| crystal | theory | remark | Δ_rE for separately adsorbed species [eV] |
|---|---|---|---|
| the reaction Mo(NH2)Cp2* → MoCp2* + NH2* on Mo/N-terminated β-Mo2N(001) | r2SCAN+rVV10//rev-vdW-DF2 | this method puts whole depositions too far uphill | -0.33 |